First-principles data

[PBEsol on HSE06 geometries] monoclinic hafnium(IV) oxide, Zr at the Hf position complexed with a N interstitial, charge 0, spin 1/2, about C1 symmetry, nucleus: Hf with 7 O at 2.09 to 2.29 Å and 1 N at 2.18 Å, 2.18 Å from the atom with the most spin (remark: this charge is never the stable one; the isotropic part lacks core polarization): isotropic component of the ¹⁷⁷Hf hyperfine tensor = -8.51 MHz, axial part (A∥ − A_iso)/2 of the ¹⁷⁷Hf hyperfine tensor = 0.83 MHz